Computed values

| Crystal | System | Method | Remark | Average length of the bonds undergoing the stretching vibration [Å] | Cartesian IFC between the bonded atoms in the bond direction [eV/Å²] | H···O hydrogen bond distance [Å] |
|---|---|---|---|---|---|---|
| amorphous SiO2 with 4.1 OH/nm² | band of the O-H stretch of hydrogen-bonded OH bonded to Si (the higher in wavenumber of 2 such; one mode per cell) at the reacting site before the step O-H* + SiMe3(NMe2) → O-SiMe2(NMe2)* + CH4, 1.5 nm² cell | r2SCAN+rVV10 | one small patch, and a learned potential made the glass | 0.972 | 44.4 | 1.90 |